compound, symmetry, system, functional, ¹⁷O principal hyperfine coupling constant (smallest in magnitude) [MHz], ¹⁷O principal hyperfine coupling constant (middle by magnitude) [MHz], largest-magnitude principal value of the ¹⁷O hyperfine tensor [MHz], core contribution to the ¹⁷O Fermi contact term [MHz]
baddeleyite-type HfO2, -, "palladium at the hafnium position, charge -3, spin 1/2, about C1 symmetry, nucleus: O with 3 Hf at 2.05 to 2.17 Å and 1 Pd at 2.12 Å, 2.12 Å from the atom with the most spin", HSE06 hybrid DFT, -28.3, -28.7, -46.2, 3.82
α-Al2O3, R-3c, "pair made of carbon at the aluminum position and yttrium at the aluminum position, charge +2, spin 1/2, about C1 symmetry, nucleus: O with 2 Al at 1.76 to 1.81 Å and 1 Y at 2.02 Å, 2.39 Å from the atom with the most spin", HSE06 hybrid DFT, -3.00, -3.25, -38.1, 9.37